Calculated properties

WC run on NbWS₄, isolated sheet finished: work function = 6.02 eV
HSE03 run on ordered CdSe₀.₅Te₀.₅, isolated sheet (remark: doubtful: this k-mesh is coarse for a metal) finished: work function = 5.02 eV
HSE06 hybrid DFT run on HfSnS₂Se₂, isolated sheet, on the lattice of TiSnS2Se2 (remark: doubtful: this k-mesh is coarse for a metal) finished: work function = 6.10 eV
WC run on Y₃Se₄, isolated sheet (remark: doubtful) finished: work function = 5.24 eV
r2SCAN meta-GGA run on NiSe, isolated sheet, +1% biaxial strain in its plane finished: work function = 4.76 eV
PBE+SOC run on TiSTe, sheet finished: work function = 5.07 eV
r2SCAN meta-GGA run on TaWS2Se2, sheet (remark: doubtful) finished: work function = 5.71 eV
HSEsol run on ordered GaSbSe₀.₅STe₁.₅, isolated sheet (remark: doubtful: this k-mesh is coarse for a metal) finished: work function = 5.35 eV